| Crystal | Space group | Functional | Remark | Result |
|---|---|---|---|---|
| Sr-Mg-In compound SrMgIn11 | C2/m, No. 12 | r²SCAN | - | V/N 27 Å^3/atom |
| monoclinic MnGa2S4 | - | r²SCAN + spin-orbit coupling | - | magneto-crystalline anisotropy energy density K_MCA 0.078 MJ/m³; MAE 0.071 meV per magnetic atom |
| rhodium titanium sulfide (RhTi2S4) | C2/m, No. 12 | r²SCAN | - | average Rh Bader charge 0.46 e; average Ti Bader charge 1.71 e; average S Bader charge -0.97 e |
| HfCrSi | P4/nmm | r²SCAN | - | average Hf Bader charge 1.39 e; average Cr Bader charge 0.37 e; average Si Bader charge -1.75 e |
| La6InSb2Te3 | C2/m, No. 12 | r²SCAN+rVV10 | - | 46 component of the elastic stiffness tensor in Voigt notation -10.3 GPa |
| Y4SiAs2S | P2/m | r²SCAN | - | average Y Bader charge 1.79 e; average Si Bader charge -1.98 e; average As Bader charge -1.83 e; average S Bader charge -1.53 e |
| Ca-Mg-Rh compound Ca2MgRh2 | P4/mbm, No. 127 | r²SCAN | - | plasma frequency 3.14 eV; root-mean-square Fermi velocity 5.08 ×10⁵ m/s; electrical resistivity times electron MFP 26.5 ×10⁻¹⁶ Ω m²; minimum plasma frequency 3.11 eV; maximum Drude plasma frequency 3.21 eV; best-axis ρλ 25.5 ×10⁻¹⁶ Ω m² |
| C22H13ClN2 | P-1, No. 2 | r²SCAN+rVV10 | - | zz component of the Cl electric-field-gradient tensor in its principal axis system 34.4 ×10²¹ V/m²; electric field gradient asymmetry η at the chlorine nucleus 0.14; magnitude of e²qQ/h at the Cl site 67.9 MHz; Cl NQR frequency ν_NQR (highest line) 34.0 MHz |
| LiCuHfSeS2 | Cmcm, No. 63 | r²SCAN shifted to the HSE06 gap | - | calculated absorption onset energy minus bandgap 0.07 eV; optical absorption edge at 10 μm⁻¹ (direct transitions only) 2.75 eV; direct optical absorption coefficient α at λ = 589 nm 2.6 per μm; ideal solar cell efficiency for a 0.5 μm thick absorber with direct absorption only 26.5 % |
| Hf-Mo-Pd compound Hf3Mo2Pd | Cmmm, No. 65 | r²SCAN | - | modulus of rigidity (G) 57.8 GPa; modulus of elasticity 155 GPa; Poisson's coefficient ν 0.34; crystallographic density Dx 12.8 g/cm3; bulk modulus (K) 164 GPa; universal anisotropy index A^U 0.15 |
| Mg-Au-Zn compound Mg6Au10Zn | P-31m, No. 162 | r²SCAN | - | resistivity × MFP, worst axis 13.8 ×10⁻¹⁶ Ω m² |
| SrYAuTe2Se | Cmcm, No. 63 | r²SCAN+rVV10 | - | hole mass along the a-axis 0.19 m_e; hole effective mass along the b axis 0.57 m_e; effective mass of holes in the c direction 1.3 m_e |
| Fe-Pd-Pt compound FePd2Pt | P4/mmm, No. 123 | r²SCAN | - | plasma frequency 6.67 eV; root-mean-square Fermi velocity 6.09 ×10⁵ m/s; electrical resistivity times electron MFP 7.61 ×10⁻¹⁶ Ω m²; minimum plasma frequency 4.56 eV; maximum Drude plasma frequency 7.50 eV; best-axis ρλ 5.84 ×10⁻¹⁶ Ω m² |
| Ca-Pt-Ga compound Ca3Pt4Ga4 | I-43m, No. 217 | r²SCAN | metallic, and in good metals electrons carry most of the heat | ratio of bulk modulus to shear modulus 3.22; P-wave velocity VP 4.13 km s⁻¹; speed of sound (transverse waves) 1.93 km s⁻¹; average acoustic velocity 2.18 km s⁻¹; Debye temp. 236 K; theoretical minimum κL 0.59 W/m·K |
| C12H8AgN2O4 | P21/c, No. 14 | r²SCAN+rVV10 | - | E above hull 279 meV/atom; E_coh 5.24 eV per atom; crystallographic density Dx 2.19 g/cm3 |
| Y-Co-Bi compound Y12Co6Bi | Im-3, No. 204 | r²SCAN | - | zz component of the Y electric-field-gradient tensor in its principal axis system -5.58 ×10²¹ V/m²; electric field gradient asymmetry η at the yttrium nucleus 0.24; zz component of the Co electric-field-gradient tensor in its principal axis system 6.18 ×10²¹ V/m²; electric field gradient asymmetry η at the cobalt nucleus 0.95; magnitude of e²qQ/h at the Co site 62.7 MHz; Co NQR frequency ν_NQR (highest line) 12.2 MHz |